Calculated properties

Within DD-RSH-CAM, Si on Ga's site in BaGa4O7 (Pmn21) (site 4b at 0.12 0.68 0.5) (remark: further charges may be stable) is found to have a (-/+) charge transition level above the VBM of 6.46 eV and a (-/+) charge transition level below the CBM of 0.03 eV.
Within r2SCAN with HSE06 band edges, Cl at the O position in ZnMg₃O₄ (P4̄3m) (remark: further charges may be stable) is found to have a (0/+) charge transition level above the VBM of 4.33 eV and a (0/+) charge transition level below the CBM of 0.12 eV.
C at the O position in AlAgO₂ (P6₃/mmc) was studied in DD-RSH-CAM, where its (0/+) charge transition level above the VBM equals 1.23 eV, its (0/+) charge transition level below the CBM equals 2.30 eV, its (-/0) charge transition level above the VBM equals 2.98 eV and its (-/0) charge transition level below the CBM equals 0.55 eV.
Within HSE06 hybrid DFT, Si at the Sb position in SnAlSbO₆ (P3̄1c) is found to have a (-/0) charge transition level above the VBM of 1.23 eV and a (-/0) charge transition level below the CBM of 2.33 eV.
Within PBE0, La on Al's site next to Y on Al's site in α-Al2O3 (R-3c) is found to have a (+/2+) charge transition level above the VBM of 0.83 eV, a (0/+) charge transition level above the VBM of 1.32 eV and a (-/0) charge transition level above the VBM of 8.33 eV.
A native Si interstitial in forsterite (Mg₂SiO₄) was studied in HSE06 hybrid DFT (remark: further charges may be stable), where its (2+/4+) charge transition level above the VBM equals 3.04 eV, its (2+/4+) charge transition level below the CBM equals 3.66 eV, its (+/2+) charge transition level above the VBM equals 4.84 eV, its (+/2+) charge transition level below the CBM equals 1.86 eV, its (0/+) charge transition level above the VBM equals 4.96 eV and its (0/+) charge transition level below the CBM equals 1.73 eV.
Within DD-RSH-CAM, Sn at the Dy position in C-type Dy₂O₃ (site 8a at 0 0 0) (remark: 4f levels left out) is found to have a (-/+) charge transition level above the VBM of 4.98 eV and a (-/+) charge transition level below the CBM of 1.93 eV.
Within DD-RSH-CAM, La on Sr's site in Sr2MgBiSb (Cmc21) (site 4a at 0 0.03 0) is found to have a (0/+) charge transition level above the VBM of 1.23 eV and a (0/+) charge transition level below the CBM of 0.02 eV.